interfacial Co in coherently matched Rh(111)/Ru(0001), 0.75 nm² of interface per solute atom, supercell with 1:1 surface cells, rotation angle 0°, in-plane strains in Ru of -0.6% and -0.6% | DFT (PBEsol) (remark: not checked against measurements; an idealized interface, with no sites tried inside the Ru) | segregation energy at the most stable site, relative to a substitutional site in bulk Rh (negative = favorable segregation): 0.01 eV
nickel at the coincidence-lattice interface between Rh(111) and the N-terminated (000-1) face of wurtzite-structure AlN, substitutional at the Rh site under greatest compression, 0.75 nm² per solute, 4:3 supercell matching, rotation 30°, in-plane strain in AlN of -0.1% and -0.1% | DFT (r2SCAN) (remark: not checked against measurements; an idealized interface, with no sites tried inside the AlN) | solute binding energy relative to a substitutional site in bulk Rh, negative if bound: -0.21 eV
Mg in the symmetric tilt Σ3(111)/[1-10] GB of fcc Rh, substitutional solute on the Rh sublattice at the boundary plane, 0.75 nm²/solute | DFT (r2SCAN) (remark: this method missed its lab check) | solute binding energy relative to a substitutional site in bulk Rh, negative if bound: -0.10 eV
P at the coincidence interface of Rh(111) with two sheets of graphene, one solute atom per 0.81 nm², matched at 13:16 surface cells, rotated by 13.9°, graphene strained by -1.6% and -1.6% | r2SCAN+rVV10 (remark: not checked against measurements; an idealized interface, with no sites tried inside the graphene) | segregation energy at the most stable site, relative to a substitutional site in bulk Rh (negative = favorable segregation): -1.29 eV